crystal  symmetry  case  functional  theoretical band-gap energy [eV]  experiment
BrCuTe₂  P2₁/c  (010) facet, 12.0 Å film  DFT (PBE)  0.2  bulk BrCuTe2 (P21/c): optical gap = 1.2 eV (single crystal, 298 K, spectral reflectance)